Computed values

| Compound | System | Functional | Remark | Result |
|---|---|---|---|---|
| a-Al$_{2}$O$_{3}$/a-In$_{3}$GaZn$_{2}$O$_{8}$ interface with a nearby oxygen vacancy | 3.2 Å deep in the a-Al$_{2}$O$_{3}$ layer measured from interface 1, bonded to 3 Al | HISS | one site in one model; one charge is only metastable; the same calculation in HSE06 missed its lab check | E(+1/0) − E$_{V}$, with E$_{V}$ of amorphous In$_{3}$GaZn$_{2}$O$_{8}$ 3.31 eV |
| complex of an O vacancy and 2 substitutional Al (replacing 2 neighboring Hf) close to the amorphous HfO$_{2}$/amorphous In$_{3}$GaZn$_{2}$O$_{8}$ interface | distance from interface 1 into the amorphous HfO$_{2}$: 0.1 Å | r²SCAN | one site in one model; a nearby site is lower; a lower state of another sort isn't counted; includes a wider rearrangement of the stack; the same calculation in HSE06 missed its lab check | E(+2/0) − E$_{V}$, with E$_{V}$ of amorphous In$_{3}$GaZn$_{2}$O$_{8}$ 0.01 eV |